{"formula": "monoclinic CdTlNaS2", "sg": "C2/m, No. 12", "xc": "DFT (PBEsol)", "average distance from the S site to the atoms in its nearest-neighbour shell [Å]": 2.869}
{"formula": "monoclinic SnRbS2F", "sg": "P21/m, No. 11", "xc": "r2SCAN meta-GGA", "average distance from the S site to the atoms in its nearest-neighbour shell [Å]": 2.567}